tetragonal SnPd4Sr2Sb3 in P-4m2
functional: HISS
average DOS within approximately ±0.4 eV of the Fermi level: 0.380 states/eV per atom

monoclinic In5Pt in P21/m, (100) facet, 12.5 Å film
functional: r2SCAN+SOC
average DOS within approximately ±0.4 eV of the Fermi level: 0.393 states/eV per atom

monoclinic cobalt(II) pyrophosphate (Co2P2O7) in C2/m
functional: r2SCAN+rVV10
remark: doubtful: the run may have ended in a false, metastable or unconverged electronic or spin state
average DOS within approximately ±0.4 eV of the Fermi level: 0.465 states/eV per atom
spin polarisation in the vicinity of the Fermi level: -100 %

SrCaIrRh3 in R3m
functional: MS-B86bl
average DOS within approximately ±0.4 eV of the Fermi level: 1.027 states/eV per atom

Ti5O9 in P-1, C substituting for O (site 8 of 9), 1 in 18
functional: PBEsol
average DOS within approximately ±0.4 eV of the Fermi level: 0.484 states/eV per atom
net spin magnetic moment per cell: 0.000 μ_B
highest spin magnetic moment among all atomic sites: 0.000 μ_B

orthorhombic Ni2PtMo in Pnma, Au atom occupying a Pt lattice site (Au_Pt), 1 in 8
functional: N12
average DOS within approximately ±0.4 eV of the Fermi level: 0.819 states/eV per atom

Nb3B2 in P4/mbm, Se substituting for B, 1 in 12
functional: HSE06
average DOS within approximately ±0.4 eV of the Fermi level: 0.239 states/eV per atom

orthorhombic Ni5Cr3 in Cmmm, Au atom occupying a Ni lattice site (Au_Ni) (site 1 of 3), 1 in 20
functional: PBEsol
remark: doubtful
average DOS within approximately ±0.4 eV of the Fermi level: 1.224 states/eV per atom
spin polarisation in the vicinity of the Fermi level: 34.16 %
net spin magnetic moment per cell: 8.646 μ_B
highest spin magnetic moment among all atomic sites: 1.708 μ_B

tetragonal Y4AsSe3 in I4/mmm, La atom occupying an Y lattice site (La_Y) (next to 2 As and 4 Se), 1 in 16
functional: TM
average DOS within approximately ±0.4 eV of the Fermi level: 0.428 states/eV per atom

HfW3Mo4N8 in Pm, C substituting for N (site 5 of 8), 12.5% C
functional: TM
average DOS within approximately ±0.4 eV of the Fermi level: 0.373 states/eV per atom

tetragonal Pd4ScLa2Sb3 in P-4m2, Ag atom occupying a Pd lattice site (Ag_Pd) (site 2 of 3), 25% Ag
functional: r2SCAN
average DOS within approximately ±0.4 eV of the Fermi level: 0.426 states/eV per atom

cubic W4NbZr in F-43m, Hf atom occupying a W lattice site (Hf_W), 1 in 16
functional: PBEsol
average DOS within approximately ±0.4 eV of the Fermi level: 0.514 states/eV per atom

orthorhombic Cu2Ag2O3 in Fddd
functional: r2SCAN
average DOS within approximately ±0.4 eV of the Fermi level: 0.120 states/eV per atom
spin polarisation in the vicinity of the Fermi level: 7.84 %
highest spin magnetic moment among all atomic sites: 0.643 μ_B

trigonal TaHf2S3Se3 in P3m1, neutral antisite S on the Hf sublattice (S_Hf) (site 1 of 2), 36-atom cell
functional: r2SCAN
average DOS within approximately ±0.4 eV of the Fermi level: 0.240 states/eV per atom

monoclinic Al7Mg2Ba3 in C2/m, Cd atom occupying a Mg lattice site (Cd_Mg), 1 in 6
functional: HSE06
average DOS within approximately ±0.4 eV of the Fermi level: 0.368 states/eV per atom

monoclinic Al6Ag6Ca in C2/m
functional: r2SCAN+D3(BJ)-ATM
average DOS within approximately ±0.4 eV of the Fermi level: 0.269 states/eV per atom

tetragonal CrNbN in P4/nmm, neutral N vacancy (V_N), 24-atom cell
functional: PBEsol
average DOS within approximately ±0.4 eV of the Fermi level: 0.478 states/eV per atom

monoclinic Ga2TiZr2 in C2/m, Hf atom occupying a Ti lattice site (Hf_Ti), 1 in 7
functional: PBEsol
average DOS within approximately ±0.4 eV of the Fermi level: 0.941 states/eV per atom

orthorhombic MoTa2Zr2C5 in Imm2, Se atom occupying a C lattice site (Se_C) (site 2 of 5), 1 in 15
functional: r2SCAN
average DOS within approximately ±0.4 eV of the Fermi level: 0.329 states/eV per atom

D022 niobium trialuminide in I4/mmm, In atom occupying an Al lattice site (In_Al) (site 2 of 2), 2.08% In
functional: HSE06
average DOS within approximately ±0.4 eV of the Fermi level: 0.122 states/eV per atom

tetragonal ytterbium nickel borocarbide (YbNi2B2C) in I4/mmm, Fe atom occupying a Ni lattice site (Fe_Ni), 10% Fe
functional: HSE06
average DOS within approximately ±0.4 eV of the Fermi level: 0.296 states/eV per atom

Nb3Se2, sheet
functional: HSEsol
remark: doubtful
average DOS within approximately ±0.4 eV of the Fermi level: 0.321 states/eV per atom

tetragonal ordered MgIn4.5Ga0.5 in P4/mmm
functional: AM05
average DOS within approximately ±0.4 eV of the Fermi level: 0.429 states/eV per atom

triclinic ordered Pt2Ge0.2Si0.8 in P-1, Sn atom occupying a Si lattice site (Sn_Si) (site 2 of 2), 1 in 8
functional: PBEsol
average DOS within approximately ±0.4 eV of the Fermi level: 0.225 states/eV per atom